Simulation summary

ZrTiO4 (space group Cmmm), -1.5% uniaxial strain along [001] by DFT (PBE) -> longest Ti bond length in the first coordination shell 1.997 Å, mean transverse strain ε_trans 0.508 %